We ran rev-vdW-DF2 on F–H bond scission in HF* to give F* and H* on CsCl-structured RuSi(110) with mixed Ru/Si termination and found that its transition-state F–H bond length for the bond being broken is 1.19 Å, its imaginary frequency of the transition state (magnitude, rigid slab) is 1017 cm⁻¹, its total net Bader charge of the adsorbed species in the TS geometry is -0.39 e and its zero-point vibrational energy correction to the forward reaction barrier is -0.12 eV.
When the reaction HF* → F* + H* on Mo(111) is calculated with rev-vdW-DF2, the transition-state F–H bond length for the bond being broken is 1.18 Å, the imaginary frequency of the transition state (magnitude, rigid slab) is 914 cm⁻¹, the total net Bader charge of the adsorbed species in the TS geometry is -0.45 e and the zero-point vibrational energy correction to the forward reaction barrier is -0.13 eV.
When HF* + * → F* + H* on Al-terminated Al3Ta(110), with * a surface site is calculated with rev-vdW-DF2, the transition-state F–H bond length for the bond being broken is 1.12 Å, the imaginary frequency of the transition state (magnitude, rigid slab) is 620 cm⁻¹, the total net Bader charge of the adsorbed species in the TS geometry is -0.51 e and the zero-point vibrational energy correction to the forward reaction barrier is -0.11 eV.
When the reaction HF* → F* + H* on Si-terminated PtSi(011) (axes b < a < c) is calculated with rev-vdW-DF2, the transition-state F–H bond length for the bond being broken is 1.07 Å, the imaginary frequency of the transition state (magnitude, rigid slab) is 332 cm⁻¹, the total net Bader charge of the adsorbed species in the TS geometry is -0.20 e and the zero-point vibrational energy correction to the forward reaction barrier is -0.07 eV.
We ran rev-vdW-DF2 on the HF(a) → F(a) + H(a) dissociation step on the Al/Ni-terminated NiAl(110) facet and found that its transition-state F–H bond length for the bond being broken is 1.14 Å, its imaginary frequency of the transition state (magnitude, rigid slab) is 679 cm⁻¹, its total net Bader charge of the adsorbed species in the TS geometry is -0.40 e and its zero-point vibrational energy correction to the forward reaction barrier is -0.12 eV.
When the reaction HF* → F* + H* on Rh(111) precovered with 11.9 O per nm² (1.01 nm² cell) is calculated with rev-vdW-DF2, the transition-state F–H bond length for the bond being broken is 1.50 Å, the imaginary frequency of the transition state (magnitude, rigid slab) is 607 cm⁻¹, the total net Bader charge of the adsorbed species in the TS geometry is -0.37 e and the zero-point vibrational energy correction to the forward reaction barrier is -0.15 eV.